[PBEsol on HSE06 geometries] HfO2/SiO2 on (001) Si0.75Ge0.25 coherently strained to silicon, Si dangling bond (backed by one Ge, one O and one Si) with added O (charge -1; 0.3 Å into the amorphous SiO2 from the Si0.75Ge0.25/SiO2 interface at the channel's upper face; nearest its centre are O at 0.8 Å, Si at 0.8 Å and O at 2.0 Å) in a stack (remark: atoms' shifts narrowly missed their lab check; one small model of the interface; the alloy is an ordered stand-in): initial-state Si 2p XPS shift produced by the defect at a single atomic site 0.8 Å from its center = 0.09 eV, initial-state O 1s XPS shift produced by the defect at a single atomic site 2.0 Å from its center = -0.49 eV, initial-state Si 2p XPS shift produced by the defect at a single atomic site 2.4 Å from its center = -0.38 eV, initial-state O 1s XPS shift produced by the defect at a single atomic site 2.8 Å from its center = -1.45 eV, initial-state Ge 2p XPS shift produced by the defect at a single atomic site 2.8 Å from its center = -0.15 eV, initial-state Si 2p XPS shift produced by the defect at a single atomic site 2.9 Å from its center = -0.06 eV
[PBEsol on HSE06 geometries] SiO2 on 4H-SiC(1-100), C vacancy (charge 0; 3.7 Å into the 4H-SiC from the interface; nearest its centre are Si at 1.8 Å, Si at 1.9 Å and Si at 1.9 Å) in a stack (remark: atoms' shifts narrowly missed their lab check; one small model of the interface): initial-state Si 2p XPS shift produced by the defect at a single atomic site 1.8 Å from its center = 0.40 eV, defect-induced initial-state Si 2p binding-energy shift averaged over 2 atoms 1.9 Å from the defect center = 0.17 eV, initial-state Si 2p XPS shift produced by the defect at a single atomic site 2.0 Å from its center = 0.00 eV, defect-induced initial-state C 1s binding-energy shift averaged over 3 atoms 2.9 Å from the defect center = 0.45 eV, initial-state C 1s XPS shift produced by the defect at a single atomic site 3.0 Å from its center = 0.38 eV, defect-induced initial-state C 1s binding-energy shift averaged over 4 atoms 3.1 Å from the defect center = 0.01 eV
[PBEsol on HSE06 geometries] HfO2/SiO2 on (001) Si0.5Ge0.5 coherently strained to silicon, Si dangling bond (backed by one Ge, one O and one Si) (charge -1; at the Si0.5Ge0.5/SiO2 interface at the channel's lower face; nearest its centre are Si at 0.0 Å, O at 1.7 Å and Si at 2.4 Å) in a stack (remark: atoms' shifts narrowly missed their lab check; one small model of the interface; the alloy is an ordered stand-in): initial-state Si 2p XPS shift produced by the defect at a single atomic site 0.0 Å from its center = -1.00 eV, initial-state O 1s XPS shift produced by the defect at a single atomic site 1.7 Å from its center = -0.64 eV, initial-state Si 2p XPS shift produced by the defect at a single atomic site 2.4 Å from its center = -0.46 eV, initial-state Ge 2p XPS shift produced by the defect at a single atomic site 2.5 Å from its center = -0.50 eV, initial-state Si 2p XPS shift produced by the defect at a single atomic site 3.3 Å from its center = -0.35 eV, initial-state O 1s XPS shift produced by the defect at a single atomic site 3.8 Å from its center = 0.00 eV
[PBEsol on HSE06 geometries] amorphous SiO2 on β-Ga2O3(-201), O vacancy (charge +2; 1.3 Å into the amorphous SiO2 from the interface; nearest its centre are O at 2.6 Å, O at 2.7 Å and Si at 2.9 Å) in a stack (remark: atoms' shifts narrowly missed their lab check; one small model of the interface; includes a wider rearrangement of the stack; atoms move off their sites): initial-state Si 2p XPS shift produced by the defect at a single atomic site 3.3 Å from its center = 0.83 eV, initial-state O 1s XPS shift produced by the defect at a single atomic site 3.5 Å from its center = 1.04 eV, initial-state O 1s XPS shift produced by the defect at a single atomic site 3.7 Å from its center = 0.67 eV, initial-state O 1s XPS shift produced by the defect at a single atomic site 3.8 Å from its center = -0.22 eV, initial-state Si 2p XPS shift produced by the defect at a single atomic site 3.9 Å from its center = 0.68 eV, initial-state O 1s XPS shift produced by the defect at a single atomic site 3.9 Å from its center = 0.60 eV